Calculated properties

PbMoF6 (P312) by HSE06 hybrid DFT → computed band gap 2.1 eV
Pt2VS6 (C2/m) by rVV10 → average nearest-neighbor distance at the 6-coordinate V site 2.421 Å
WS3 (Pm-3m), -0.5% uniaxial strain along [111] by rSCAN (remark: doubtful: the k-mesh, or the interpolation on it, may be too coarse) → volume per atom 25 Å³/atom
orthorhombic Fe₃Mn₁₃ (Amm2, #38), -1.2% biaxial strain in the (100) plane by DFT (PBEsol) (remark: doubtful) → electronic density of states near the Fermi level (within about 0.4 eV) 1.230 states/eV per atom, spin polarisation of the electronic states near the Fermi level -9.22 %, largest single-site spin moment (m_max) 1.355 μB, strain energy per atom 3.122 meV per atom, ⟨σ_∥⟩ (tension positive) -4.029 GPa
tetragonal Cu₂DySi₂ (I4/mmm, #139), +2% uniaxial strain along [001] by DFT (PBEsol) (remark: doubtful: the run may have ended in a false, metastable or unconverged electronic or spin state) → electronic density of states near the Fermi level (within about 0.2 eV) 1.865 states/eV per atom, spin polarisation of the electronic states near the Fermi level -86.36 %, largest single-site spin moment (m_max) 4.671 μB, strain energy per atom 17.25 meV per atom; vs measured: unstrained Cu2DySi2 (I4/mmm): ordered moment = 8.3 μB (for Dy)
RaPtCl6 (R-3m) by BEEF-vdW → G_Hill 7.63 GPa, modulus of elasticity (Hill average) 19.89 GPa, C11 18.08 GPa, C12 10.55 GPa, C13 14.50 GPa
monoclinic La₂SiO₅ (C2/c, #15), +1.5% biaxial strain in the (001) plane by HSE06 hybrid DFT → electron effective mass m* 0.67 mₑ
1T-VS₂, at 6 GPa by PBEsol+DMFT → computed band gap 0.0 eV
cubic InCoMn₂ (F4̄3m, #216) by DFT (PBEsol) (remark: doubtful) → electronic density of states near the Fermi level (within about 0.2 eV) 0.553 states/eV per atom, mean Fermi speed 1.745 10⁵ m/s, spin polarisation of the electronic states near the Fermi level 18.50 %, largest single-site spin moment (m_max) 3.081 μB
α-Pd₃Nb, +1.5% biaxial strain in the (110) plane by r2SCAN meta-GGA → ε_⊥ (normal to the (110) plane) -1.125 %
tetragonal Ir₆AgNi (P4/mmm, #123) by DFT (PBEsol) → C13 246.8 GPa, C33 447.4 GPa, C44 157.9 GPa, largest single-site spin moment (m_max) 0.707 μB, Poisson's ratio from the Hill-averaged bulk and shear moduli 0.314, polycrystalline longitudinal elastic wave velocity v_l 5.017 km/s
ScB2N3 (P63/m) by r2SCAN+rVV10 → electron effective mass m* 0.44 mₑ
cubic In₃ZnCo₈Mn₄ (Pm3̄m, #221), -1% biaxial strain in the (110) plane by r2SCAN meta-GGA (remark: doubtful) → strain energy per atom 2.038 meV per atom, ⟨σ_∥⟩ (tension positive) -2.858 GPa
rhombohedral InLaS₂ (R3̄m, #166), -1.5% biaxial strain in the (0001) plane by r2SCAN meta-GGA → hole effective mass m_h* harmonically averaged over directions 0.391 mₑ, strain energy per atom 3.213 meV per atom, ⟨σ_∥⟩ (tension positive) -1.159 GPa
orthorhombic Pd₄Co₂Fe₂As₃P (Fmm2, #42), +1.2% shear strain between [010] and [001] by r2SCAN meta-GGA → electronic density of states near the Fermi level (within about 0.4 eV) 0.744 states/eV per atom, strain energy per atom 0.159 meV per atom, shearing stress 0.329 GPa
L10 PtNi (P4/mmm, #123), -1.2% biaxial strain in the (100) plane by r2SCAN-L → computed band gap 0.0 eV; vs measured: unstrained Pt0.5Ni0.5 (alloy, disordered fcc, Fm-3m): band gap = 0 eV (a metal, no gap)
orthorhombic InTlNa₂Cl₄ (Imma, #74) by HSE06 hybrid DFT → computed minimum direct energy gap 3.755 eV, hole effective mass m_h* harmonically averaged over directions 1.805 mₑ
rhombohedral Ni₆Nb₇ (R3̄m, #166), at 5 GPa by PET-OMat-S (machine-learned potential) → volume per atom 14 Å³/atom
monoclinic ordered Al₀.₅Ga₀.₅B₂ (C2/m, #12) by r2SCAN meta-GGA → volume per atom 9 Å³/atom
hexagonal Ni₃N (P6₃22, #182) by HSE06 hybrid DFT → volume per atom 10 Å³/atom
monoclinic Ag₂P₂Se₇ (C2/m, #12) by HSE06 hybrid DFT → electronic density of states near the Fermi level (within about 0.4 eV) 0.520 states/eV per atom
rhombohedral CTl₄Cl₆O (R3m, #160) by GLLB-SC (remark: doubtful) → hole effective mass m_h* harmonically averaged over directions 1.313 mₑ
B20 AlPt, -2.4% uniaxial strain along [001] by TASK → electronic density of states near the Fermi level (within about 0.2 eV) 0.164 states/eV per atom
tetragonal Cu₃FeZr₄ (P4/mmm, #123) by PBEsol+SOC → magnetic moment 0.1 μB/atom
anosovite-type Ta₃N₅, +1% biaxial strain in the (100) plane, other dimensions held by r2SCAN meta-GGA (remark: doubtful) → hole effective mass m_h* harmonically averaged over directions 0.554 mₑ
cubic ZnNi₄Sc (F4̄3m, #216), +1.5% biaxial strain in the (001) plane, other dimensions held by SG4 → electronic density of states near the Fermi level (within about 0.2 eV) 0.679 states/eV per atom
tetragonal CoPt₄CrP (P4/mmm, #123) by DFT (PBEsol) (remark: doubtful) → computed band gap 0.0 eV
hexagonal Hf₂CSb (P6₃/mmc, #194) by TPSS → enthalpy of formation -0.9 eV per atom
rhombohedral NiAl₃S₆ (R3̄, #148) by PET-OMat-S (machine-learned potential) → G_Hill 34.13 GPa, modulus of elasticity (Hill average) 86.29 GPa, C11 144.2 GPa, C12 36.43 GPa, C13 25.58 GPa, C33 97.27 GPa
Co2ZrSi2 (I4/mmm) by r2SCAN meta-GGA → volume per atom 13 Å³/atom
trigonal Zn₂Li₂Sr₃Sb₄ (P3̄m1, #164) by DFT (PBEsol) → lowest optical-branch frequency at the BZ center (negative for an imaginary mode) 22.69 cm-1
monoclinic CuNCO (Cm, #8), +1.2% uniaxial strain along [010] by r2SCAN+rVV10 → volume per atom 13 Å³/atom